crystal & symmetry & method & remark & net magnetization [μB per atom] \\
\hline
tetragonal Ba3ZnON2 & P4/mmm & r2SCAN+rVV10 & - & 0.00 \\
trigonal Ge2Sb2Se5 & P-3m1 & HSE06+D3 & - & 0.00 \\
rhombohedral Mg2Cu3Zn & R-3m & r2SCAN meta-GGA & - & 0.00 \\
Ca2NiWO6 & P21/c & r2SCAN+U+rVV10 & - & 0.00 \\
tetragonal ScHfSb & P4/nmm & r2SCAN+rVV10 & - & 0.00 \\
tetragonal Sm2RhAl4Ge2 & I4/mmm & r2SCAN meta-GGA & 4f moments left out & 0.00 \\
orthorhombic Ti2GeO6 & Ibam & r2SCAN+U & - & 0.00 \\
triclinic GaVO3 & P-1 & r2SCAN+U & - & 0.00 \\
Mg3CoCr8F48 & P-1 & r2SCAN+U+rVV10 & the magnetic order is undecided & 0.08 \\
orthorhombic Zr3N2 & Immm & r2SCAN+rVV10 & - & 0.00 \\
monoclinic Tm2Mo2C3 & C2/m & r2SCAN meta-GGA & 4f moments left out & 0.00 \\
olivine-type NaErGeO4 & - & HSE06 hybrid DFT & 4f moments left out & 0.00 \\
CaCu2O2 & I41/amd & r2SCAN+U+rVV10 & - & 0.00 \\
monoclinic MgBeSi2P4 & C2 & r2SCAN+rVV10 & - & 0.00 \\
triclinic tetravanadium heptoxide (V4O7) & P-1 & HSE06 hybrid DFT & - & 0.00 \\
CrV15Si8O56 & P1 & r2SCAN meta-GGA & the magnetic order is undecided & 0.01 \\
tetragonal ScNbNi2Sn2 & I-42d & r2SCAN meta-GGA & - & 0.00 \\
rhombohedral LuY15Ge16O56 & R-3m & r2SCAN meta-GGA & - & 0.00 \\
triclinic Zn4Cr3Sb(P2O7)4 & P1 & r2SCAN+U & - & 0.00 \\
orthorhombic Sc4TiN5 & Immm & r2SCAN meta-GGA & - & 0.00 \\
tetragonal Nb5Cu4Si4 & I4/m & r2SCAN meta-GGA & - & 0.00 \\
trigonal Pd2B & P-3m1 & r2SCAN meta-GGA & - & 0.00 \\
Ag(SeO3)Cl & P-1 & r2SCAN+rVV10 & - & 0.00 \\
monoclinic Sr3IrZn3 & C2/m & r2SCAN meta-GGA & - & 0.00 \\
orthorhombic bismuth tetrathiophosphate (BiPS4) & Ibca & r2SCAN+rVV10 & - & 0.00 \\
rhombohedral Ge2Se3 & R-3m & HSE06+D3 & - & 0.00 \\
tetragonal LuHfIr2 & P4/mmm & r2SCAN meta-GGA & - & 0.00 \\
Sr2Pd10H & Cmm2 & r2SCAN meta-GGA & - & 0.00 \\
cubic MgMn3O4 & Pm-3m & r2SCAN+U & - & 0.00 \\
tetragonal NbIr2 & I4_1/amd & r2SCAN meta-GGA & - & 0.00 \\
La2Sc2O & P4/mmm & r2SCAN+rVV10 & - & 0.00 \\
orthorhombic Rb3As2Cl9 & Pnma & r2SCAN+rVV10 & - & 0.00 \\